ordered CdSe0.8S0.2 (space group P3m1, no. 156) by r2SCAN+rVV10 → density 5.45 g/cm3, energy relative to competing phases 5 meV per atom, crystal binding energy relative to isolated atoms 2.79 eV per atom
barium chromium sulfide (Ba2CrS4) (space group Pnma, no. 62) by HSE06 hybrid DFT → calculated band gap Eg 1.76 eV
Mg4MnV3(PO4)4(OH)F3 (space group P1, no. 1) by r2SCAN+U → calculated band gap Eg 2.18 eV
magnesium rhenium oxide (MgReO3) (space group R3c, no. 161) by r2SCAN meta-GGA → magnetic moment per atom 0.00 μB/atom
Ni-Zn-Al compound NiZn2Al (space group Cmcm, no. 63) by r2SCAN meta-GGA → formation enthalpy -0.31 eV per atom
platinum silver oxide (Pt3AgO) (space group P-3, no. 147) by r2SCAN meta-GGA → formation enthalpy -0.11 eV per atom
Ca3Mg2As2S2 (space group R3m, no. 160) by r2SCAN meta-GGA → density 2.94 g/cm3, crystal binding energy relative to isolated atoms 3.92 eV per atom
vanadium cobalt silicide (V3Co2Si) (space group Fd-3m, no. 227) by r2SCAN meta-GGA → magnetic moment per atom 0.67 μB/atom
titanium germanide (TiGe5) (space group I4/mcm, no. 140) by r2SCAN meta-GGA → average volume per atom 18.6 Å3/atom
bismuth gallium oxide (BiGaO3) (space group Cm, no. 8) by r2SCAN meta-GGA → density 8.33 g/cm3, energy relative to competing phases 28 meV per atom, crystal binding energy relative to isolated atoms 4.40 eV per atom
BAsO3Se (space group P21, no. 4) by r2SCAN+rVV10 → calculated minimum direct band gap 2.17 eV
calcium ruthenium oxide (Ca3RuO5) (space group P21/c, no. 14) by r2SCAN meta-GGA → formation enthalpy -2.56 eV per atom